At the HSE06 on r2SCAN+rVV10 geometries level, the ML PtS2/ML Ga2Te3 vdW heterostructure (Ga2Te3 in the polar α-In2Se3 phase) (2×2 on √3×√3 cells, rotated by 30°, the polar layer strained to fit, the polar layer's dipole towards PtS2, which lies on its fourfold side) (remark: not checked against measurements) shows a valence band maximum relative to the vacuum above (at 0.47 of the way from Γ to K in the supercell's folded zone) of -4.721 eV, a fraction of the VBM state localized on layer 1 from the bottom of 100 %, a fraction of the VBM state localized on layer 2 from the bottom of 0.00 %, an E_CBM − E_vac(above) at M of the supercell's folded zone of -4.352 eV, a projected weight of the lowest-energy conduction band state on layer 1 from the bottom of 3 % and a projected weight of the lowest-energy conduction band state on layer 2 from the bottom of 97 %.

At the HSE06 on r2SCAN+rVV10 geometries level, a bilayer of GaSe-type Ga2SeTe (Se-Ga-Ga-Te from the bottom) in AbbA BaaB stacking (sites lettered from the bottom, anions in capitals) (remark: not checked against measurements) shows an E_VBM(Γ) − E_vac (top side) of -5.255 eV, a fraction of the VBM state localized on layer 1 from the bottom of 100 %, a fraction of the VBM state localized on layer 2 from the bottom of 0.00 %, a zone-center conduction-band minimum (CBM) measured from the upper-surface vacuum level of -3.548 eV, a projected weight of the lowest-energy conduction band state on layer 1 from the bottom of 20 % and a projected weight of the lowest-energy conduction band state on layer 2 from the bottom of 80 %.

At the optB86b-vdW level, a bilayer of GaSe-type Ga2SSe (Se-Ga-Ga-S from the bottom) on SnS2 in AbC AccA stacking (sites lettered from the bottom, anions in capitals, strained to a common lattice) (remark: not checked against measurements) shows an E_VBM − E_vac (top side) of -6.220 eV and an EC − E_vac,top of -5.528 eV.

According to rev-vdW-DF2, a bilayer of GaSe-type GaInSe2 (Se-Ga-In-Se from the bottom) on SnSe2 in AbC BccB stacking (sites lettered from the bottom, anions in capitals, strained to a common lattice) (remark: not checked against measurements) has an E_VBM − E_vac (top side) of -6.087 eV and an EC − E_vac,top of -5.637 eV.

At the HSE06 on r2SCAN+rVV10 geometries level, an antiparallel-oriented AlSe bilayer (GaSe-type), AbbA-CbbC (sites lettered from the bottom, anions in capitals) (remark: not checked against measurements) shows a valence band maximum with respect to the top-side vacuum level, at 0.21 of the Γ→K distance of -6.094 eV, a fraction of the VBM state localized on layer 1 from the bottom of 50 %, a fraction of the VBM state localized on layer 2 from the bottom of 50 %, a CBM energy vs. the upper vacuum level (at 0.92 of Γ→M) of -3.721 eV, a projected weight of the lowest-energy conduction band state on layer 1 from the bottom of 50 % and a projected weight of the lowest-energy conduction band state on layer 2 from the bottom of 50 %.

At the rev-vdW-DF2 with spin-orbit coupling level, a GaSe-supported ZrSSe layer (S-Zr-Se bottom to top) in AbbA BaC registry (sites lettered from the bottom, anions in capitals, strained to a common lattice) (remark: not checked against measurements) shows an E_VBM(Γ) − E_vac (top side) of -5.985 eV, a fraction of the VBM state localized on layer 1 from the bottom of 2 %, a fraction of the VBM state localized on layer 2 from the bottom of 98 %, a CB edge position (M point) vs. top vacuum level of -5.360 eV, a projected weight of the lowest-energy conduction band state on layer 1 from the bottom of 2 % and a projected weight of the lowest-energy conduction band state on layer 2 from the bottom of 98 %.

At the rev-vdW-DF2 with spin-orbit coupling level, a bilayer of SnSSe (Se-Sn-S from the bottom) on HfSe2 in AbC AcB stacking (sites lettered from the bottom, anions in capitals, strained to a common lattice) (remark: not checked against measurements) shows an E_VBM(Γ) − E_vac (top side) of -5.822 eV, a fraction of the VBM state localized on layer 1 from the bottom of 98 %, a fraction of the VBM state localized on layer 2 from the bottom of 2 %, a CB edge position (M point) vs. top vacuum level of -5.641 eV, a projected weight of the lowest-energy conduction band state on layer 1 from the bottom of 4 % and a projected weight of the lowest-energy conduction band state on layer 2 from the bottom of 96 %.

At the optB86b-vdW level, a bilayer of GaSe-type GaInS2 (S-Ga-In-S from the bottom) on ZrS2 in AbC AbbA stacking (sites lettered from the bottom, anions in capitals, strained to a common lattice) (remark: not checked against measurements) shows an E_VBM − E_vac (top side) of -6.661 eV and an EC − E_vac,top of -5.792 eV.